F4̄3m SiGe(110) on P2₁/c Ca₃WO₆(010) | r2SCAN+rVV10 | work of separation 1.74 J/m² | shortest distance across 1.69 Å | interface dipole 2.04 eV
P4/nmm CaHI(001) on Pm3̄m SrTiO₃(100) | r2SCAN+rVV10 | work of separation 0.398 J/m² | shortest distance across 3.18 Å | interface dipole -0.821 eV
film of Rh(001) on ZrO₂(110) (polar orthorhombic hafnia structure) | r2SCAN+rVV10 | spacing 1.76 Å
Fm3̄m TiC(100) on Fm3̄m TaC(100) | r2SCAN+rVV10 | work of separation 4.51 J/m² | shortest distance across 2.15 Å | contact potential 0.968 eV
R-3m Cs2O(0001) on P63/mmc MoSe2(0001) | r2SCAN+rVV10 | work of separation 0.394 J/m² | shortest distance across 3.58 Å | interface dipole -2.67 eV
amorphous B2Hf2O7 on GaN | r2SCAN with hybrid band edges (remark: a learned potential made the glass; this method failed a lab check: barrier for electrons) | electron barrier 2.79 eV
P3̄1m CdAs₂O₆(101̄0) on Fd3̄m Ge(111) | r2SCAN+rVV10 | work of separation 1.71 J/m² | shortest distance across 1.76 Å | interface dipole 1.57 eV
Im-3m K(100) on P4/nmm LiOH(001) | r2SCAN+rVV10 (remark: this method failed a lab check: work of separation) | work of separation 0.215 J/m²
R3̄m Cs₂O(0001) on P3₁21 Te(101̄0) | r2SCAN+rVV10 | work of separation 0.360 J/m² | shortest distance across 3.70 Å | interface dipole -2.42 eV
C2/c Cu6Sn5(100) on R-3m LaSb5O12(10-14) | r2SCAN+rVV10 with HSE06 band edges (remark: this method failed a lab check: a barrier's change between two metals on one substrate) | electron barrier 1.31 eV | hole barrier 3.40 eV
In₀.₁₈₇₅Al₀.₂₅Ga₀.₅₆₂₅N/InₓAl₁₋ₓN (x = 0.125) interface grown on GaN(0001) | HSE06 with spin–orbit coupling | electron barrier from the first layer into the second 0.870 eV | calculated first layer's gap 3.03 eV | calculated second layer's gap 4.34 eV
P2₁/m HfSe₃(001)/P4/nmm LaOBr(001) heterointerface | r2SCAN+rVV10 with HSE06 band edges | valence offset (film less substrate) 1.99 eV | conduction offset (film less substrate) -2.21 eV